Simulation summary

Fd-3m Si_(1−x)As_x with x = 1.85% (9.2×10²⁰ substitutional As atoms per cm³) (neutral dopants arranged periodically, fixed undoped r2SCAN cell, without spin-orbit interaction) was studied in LAK on r²SCAN geometries (remark: the same calculation in HSE06 missed its lab check; the Fermi level is uncertain), where its Fermi level above the valence band edge equals 1.377 eV.